Task: estimate the DFT-r2SCAN result for Y3Nb2Al9 (Immm).
Answer: absorption of a small sphere in water (400 to 700 nm) 14 μm²/μm³ and absorption of a small sphere in water (700 to 1350 nm) 4.9 μm²/μm³

Q: What does DFT-r2SCAN give for W3Al2Si4 (C2)?
A: The resistivity times mean free path along worst axis is 33.2 ×10⁻¹⁶ Ω m².

Task: estimate the r2SCAN+rVV10 result for RbIBr4 (C2/c).
Answer: hole mass (at 20° from the normal to the ab plane) 2.3 m_e, hole mass (at 20° from a) 3.1 m_e and hole mass (along b) 4.6 m_e

Task: estimate the DFT-r2SCAN result for Sc5Zr5Sb6 (Amm2).
Answer: states at the Fermi level per eV per atom of its element (Sc 3d) 0.58, states at the Fermi level per eV per atom of its element (Zr 4d) 0.78, states at the Fermi level per eV per atom of its element (Sb 5s) 0.008 and states at the Fermi level per eV per atom of its element (Sb 5p) 0.077